DFT results

Within LAK on r²SCAN geometries, an O atom (bonded to 3 Ga; 2.56 Å from the defect) at an O vacancy holding one H (charge +1; as H on metal; the missing O was bonded to 1 In, 1 Ga and 1 Zn; nearest metals Ga at 2.1 Å, Zn at 2.1 Å, In at 2.7 Å, Ga at 2.7 Å and Zn at 3.1 Å) in amorphous 1:4:1 indium-gallium-zinc oxide (remark: such values missed their lab check; a learned potential made the glass) is found to have an oxygen-17 quadrupolar coupling C_Q of 3.93 MHz.
Within r2SCAN, an O atom (bonded to 3 Ga; 3.56 Å from the defect) at interstitial H (charge +1; as a hydroxyl; nearest metals Ga at 2.4 Å, Ga at 2.5 Å, Ga at 2.9 Å, Ga at 3.1 Å and Zn at 3.3 Å) in amorphous Ga-Zn oxide (Ga:Zn = 5:1) (remark: such values missed their lab check; a learned potential made the glass) is found to have an oxygen-17 quadrupolar coupling C_Q of 5.26 MHz and an EFG tensor asymmetry of 0.82.
Within HSE06 on r²SCAN geometries, an O atom (bonded to 2 Ga and 1 Zn; 3.51 Å from the defect) at an O vacancy (charge +2; the missing O was bonded to 2 Ga and 1 Zn; nearest metals Zn at 2.2 Å, Ga at 2.7 Å, Ga at 3.3 Å, Ga at 3.5 Å and Zn at 3.5 Å) in a-GaZnO (Ga:Zn = 2:1) (remark: such values missed their lab check; a learned potential made the glass) is found to have an oxygen-17 quadrupolar coupling C_Q of 5.09 MHz.
Within LAK on r²SCAN geometries, an O atom (bonded to 1 In and 2 Ga at 1.79 to 2.04 Å) in amorphous In-Ga-Zn oxide (In:Ga:Zn = 3:2:1) (defect-free, quenched sample 7) (remark: such values missed their lab check; a learned potential made the glass) is found to have an oxygen-17 quadrupolar coupling C_Q of 5.73 MHz.
Within r2SCAN, an O atom (neighbours In at 2.08 Å (which has 4 O), In at 2.10 Å (6 O), In at 2.15 Å (5 O); 2.6 Å from the defect) at an O vacancy holding two H (charge 0; as two H on metals; the missing O was bonded to 2 In and 2 Ga; nearest metals Ga at 2.2 Å, In at 2.3 Å, In at 2.4 Å, Ga at 2.5 Å and In at 3.4 Å) in amorphous 2:3:1 indium-gallium-zinc oxide (remark: such values missed their lab check; a learned potential made the glass) is found to have an oxygen-17 quadrupolar coupling C_Q of 4.89 MHz and an EFG tensor asymmetry of 0.21.
An O atom (bonded to 1 Ga and 3 Zn; 2.49 Å from the defect) at an O vacancy holding one H (charge -1; as H on metal; the missing O was bonded to 2 Ga and 2 Zn; nearest metals Ga at 1.1 Å, Ga at 1.7 Å, Zn at 2.3 Å, Zn at 2.4 Å and Zn at 3.5 Å) in amorphous Ga-Zn oxide (Ga:Zn = 1:1) was studied in HSE06 on r²SCAN geometries (remark: such values missed their lab check; a learned potential made the glass; metals trap two of the electrons), where its oxygen-17 quadrupolar coupling C_Q equals -3.11 MHz.
An O atom (bonded to 2 In, 1 Ga and 1 Zn; 2.54 Å from the defect) at interstitial H (charge +1; as a hydroxyl; nearest metals Zn at 2.4 Å, Ga at 2.5 Å, In at 2.7 Å, Zn at 2.8 Å and Zn at 2.9 Å) in amorphous 1:2:1 indium-gallium-zinc oxide was studied in LAK on r²SCAN geometries (remark: such values missed their lab check; a learned potential made the glass), where its oxygen-17 quadrupolar coupling C_Q equals 3.84 MHz.
An O atom (bonded to 4 In; 3.60 Å from the defect) at an O vacancy with one H 2.8 Å away (charge -1; as H on metal; the missing O was bonded to 3 In; the metals nearest to the vacant site are In at 1.5 Å, In at 1.9 Å, In at 2.3 Å, In at 2.8 Å and In at 3.4 Å) in a-InZnO (In:Zn = 5:1) was studied in HSE06 on r²SCAN geometries (remark: such values missed their lab check; a learned potential made the glass; metals trap two of the electrons, and in HSE06 such forms are almost never as stable as charge +1), where its oxygen-17 quadrupolar coupling C_Q equals -2.46 MHz.
Within r2SCAN, an O atom (bonded to 1 In and 2 Ga; 2.17 Å from the defect) at an O vacancy (charge 0; the missing O was bonded to 1 In and 2 Ga; nearest metals Ga at 1.3 Å, Ga at 1.8 Å, In at 2.4 Å, Ga at 3.3 Å and Ga at 3.6 Å) in amorphous In-Ga oxide (In:Ga = 1:5) (remark: such values missed their lab check; a learned potential made the glass) is found to have an oxygen-17 quadrupolar coupling C_Q of 5.91 MHz and an EFG tensor asymmetry of 0.75.
Within HSE06 on r²SCAN geometries, an O atom (bonded to 1 Ga and 2 Zn; 3.72 Å from the defect) at interstitial H (charge -1; as H on metal; nearest metals Ga at 1.6 Å, Ga at 2.0 Å, Ga at 2.9 Å, In at 3.0 Å and Zn at 3.3 Å) in amorphous In-Ga-Zn oxide (In:Ga:Zn = 1:3:6) (remark: such values missed their lab check; a learned potential made the glass; usually not the lowest form at this charge) is found to have an oxygen-17 quadrupolar coupling C_Q of 5.66 MHz.
An O atom (bonded to 3 In and 1 Zn; 2.95 Å from the defect) at an O vacancy with one H 2.7 Å away (charge -1; as H on metal; the missing O was bonded to 3 In and 1 Zn; the metals nearest to the vacant site are In at 1.5 Å, In at 2.1 Å, Zn at 2.2 Å, In at 2.4 Å and In at 3.7 Å) in amorphous In-Zn oxide (In:Zn = 2:1) was studied in HSE06 on r²SCAN geometries (remark: such values missed their lab check; a learned potential made the glass; it may ionize in a larger cell; metals trap two of the electrons, and in HSE06 such forms are almost never as stable as charge +1), where its oxygen-17 quadrupolar coupling C_Q equals 2.58 MHz.
Within LAK on r²SCAN geometries, an O atom (bonded to 2 In and 2 Zn; 3.64 Å from the defect) at an O vacancy holding two H (charge 0; as two H on metals; the missing O was bonded to 2 In, 1 Ga and 1 Zn; nearest metals In at 2.0 Å, In at 2.2 Å, Ga at 2.3 Å, Zn at 2.8 Å and Ga at 3.3 Å) in amorphous 3:1:2 indium-gallium-zinc oxide (remark: such values missed their lab check; a learned potential made the glass; includes a lasting rearrangement of the glass) is found to have an oxygen-17 quadrupolar coupling C_Q of 1.43 MHz.
An O atom (bonded to 2 In and 1 Ga; 3.13 Å from the defect) at an O vacancy (charge +2; the missing O was bonded to 3 Ga; nearest metals Ga at 2.2 Å, Ga at 2.5 Å, Ga at 2.6 Å, Ga at 2.8 Å and Ga at 3.1 Å) in a-InGaO (In:Ga = 2:1) was studied in HSE06 on r²SCAN geometries (remark: such values missed their lab check; a learned potential made the glass; the structure isn't a minimum in HSE06), where its oxygen-17 quadrupolar coupling C_Q equals 3.56 MHz.
An O atom (bonded to 4 Zn; 3.45 Å from the defect) at an O vacancy (charge +2; the missing O was bonded to 4 Zn; nearest metals Zn at 1.7 Å, Zn at 2.4 Å, Zn at 2.7 Å, Zn at 2.9 Å and In at 3.1 Å) in a-InZnO (In:Zn = 1:5) was studied in r2SCAN (remark: such values missed their lab check; a learned potential made the glass; includes a lasting rearrangement of the glass), where its oxygen-17 quadrupolar coupling C_Q equals 1.67 MHz and its EFG tensor asymmetry equals 0.47.
An O atom (bonded to 1 In and 2 Ga at 1.83 to 2.20 Å) in amorphous 2:1:3 indium-gallium-zinc oxide (defect-free, quenched sample 3) was studied in r²SCAN with semicore states (remark: such values missed their lab check; a learned potential made the glass), where its oxygen-17 quadrupolar coupling C_Q equals 3.69 MHz.
An O atom (bonded to 2 In and 1 Ga; 3.31 Å from the defect) at interstitial H (charge -1; as a hydroxyl; nearest metals Ga at 2.5 Å, In at 2.5 Å, In at 2.7 Å, In at 2.7 Å and In at 2.8 Å) in amorphous In-Ga oxide (In:Ga = 1:1) was studied in r2SCAN (remark: such values missed their lab check; a learned potential made the glass; it may ionize in a larger cell; metals trap two of the electrons, and in HSE06 such forms are almost never as stable as charge +1; includes a lasting rearrangement of the glass), where its oxygen-17 quadrupolar coupling C_Q equals 5.44 MHz and its EFG tensor asymmetry equals 0.47.